Formula	Space group	Theory	γ_surf [J m-2]
monoclinic RhH3(0 0 1) slab	C2/m, No. 12	r2SCAN+rVV10	0.45